Calculated properties

DD-r2SCANH with spin-orbit coupling gives rutile GeO₂ in #136 a bandgap difference (lowest direct − fundamental, DD-r2SCANH) of 0.00 eV. DD-r2SCANH with spin-orbit coupling predicts that MgHgZn2Se4 in I-4 has a bandgap difference (lowest direct − fundamental, DD-r2SCANH) of 0.00 eV. DD-r2SCANH gives HoLi₃P₂ in #164 (remark: 4f levels left out) a bandgap difference (lowest direct − fundamental, DD-r2SCANH) of 1.02 eV. DD-r2SCANH with spin-orbit coupling predicts that Sb2POF13 in P21/c has a bandgap difference (lowest direct − fundamental, DD-r2SCANH) of 0.02 eV. DD-r2SCANH with spin-orbit coupling gives Be₂Ge₂AsP₃ in #5 a bandgap difference (lowest direct − fundamental, DD-r2SCANH) of 0.40 eV. DD-r2SCANH with spin-orbit coupling predicts that In₃AsP₂ in #9 has a bandgap difference (lowest direct − fundamental, DD-r2SCANH) of 0.00 eV. DD-r2SCANH with spin-orbit coupling predicts that In2TeSe4 in I4/m has a bandgap difference (lowest direct − fundamental, DD-r2SCANH) of 0.15 eV. DD-r2SCANH predicts that SmRbGeSe₄ in #19 (remark: 4f levels left out) has a bandgap difference (lowest direct − fundamental, DD-r2SCANH) of 0.06 eV.